* [Ru(C2H7NO)2(H2O)2]2+ (solvent: water), octahedral, singlet, ligand bound by 2 alcohol OH and 2 amine N, protonated at coordinated alcohol O ×2; ligand, in any protonation state: ethanolamine: ωB97M-V/SMD//B3LYP-D4 with no outer waters IAO partial charge of Ru 0.80 e, mean intrinsic atomic orbital charge per ethanolamine ligand 0.44 e, average H2O ligand charge (IAO) 0.16 e, most positive IAO partial charge among the hydrogen atoms 0.435 e